DFT results

r2SCAN+rVV10 run on pristine α-Al₂O₃(0001), C atom (in C6H16NSi; bonded to H, 2 C and N; one of 2 alike) of reacted SiH3(NiPr2) (split into C6H16NSi (on Al and O) and H (on Al)), areal coverage of 0.73 per square nanometer (remark: other products may be lower) finished: bond length C-H = 1.09 Å, bond length C-C = 1.52 Å, bond length C-N = 1.53 Å, height above the adsorbate-free surface's top heavy atom = 2.8 Å
ωB97M-V//ωB97X-D3(BJ) run on gas-phase dissociation Zr(MeCp)(OMe)⁻ → Zr(OMe)⁻ + MeCp (remark: not checked against measurements; a ground state's spin is unsure) finished: dissociation energy at 0 K = 4.42 eV
HSE06 run on chlorine substituting for oxygen in amorphous indium gallium zinc oxide (In:Ga:Zn = 1:1:2), O site, original bond lengths 1.90 Å (Ga), 2.08 Å (Zn), 2.09 Å (In), 2.25 Å (Zn) (remark: a learned potential made the glass; not checked against measurements; one site in one model; includes a lasting rearrangement of the glass) finished: transition level below conduction band (+1/-1) = -0.51 eV
LAK on r2SCAN geometries run on In-Ga-Zn oxide (amorphous, 2:1:1 metal atomic ratio), Ga atom (bonded to 4 O at 1.82 to 1.88 Å), quenched, defect-free, sample ID 3 (remark: such values missed their lab check; a learned potential made the glass) finished: quadrupole coupling C_Q of ⁷¹Ga = 17.8 MHz
HSE06 on r2SCAN+rVV10 geometries run on polar orthorhombic (Pca21) HfO2 with uncompensated vacancies on 1.56% of the O sites, clamped to the polar phase's (001) plane at +2% biaxial strain, in its own lowest orientation, Hf32O63 cell (remark: not checked against measurements) finished: highest filled level relative to the polar Pca21 film's (aligned at the anions) = -0.04 eV, lowest empty level relative to the polar Pca21 film's (aligned at the anions) = -0.01 eV
r2SCAN on r2SCAN+rVV10 geometries run on clean a-InGaZnO₄ slab, C atom (bonded to 3 C and Pt) of intact adsorbed Pt(MeCp)Me3, areal coverage of 0.86 per square nanometer (remark: one small patch, and a learned potential made the glass) finished: Bader charge of C (ground state) = -0.14 e, Bader charge of C (with the core hole, counting its charge) = -1.21 e, adsorbate's gain of Bader electrons with the core hole (which overstates the charge transfer) = 0.13
CCSD(T)//ωB97X-D3(BJ) run on gaseous GaClBr2, name: dibromochlorogallium finished: vertical ionization energy = 11.10 eV
HSE06 run on V_O + 2 H near the a-Al₂O₃/a-In₃GaZn₂O₈ interface, d_int = 2.6 Å (in a-In₃GaZn₂O₈, from interface #1) (remark: one site in one model; the defect moves or rebonds away from this site; a lower structure may be missing; the passivant doesn't stay bonded at the defect; an unsure charge correction; not checked against measurements) finished: passivation reaction energy (negative if exothermic) exchanging atoms with H2 molecules (Fermi level at mid-gap of amorphous In3GaZn2O8) = -3.00 eV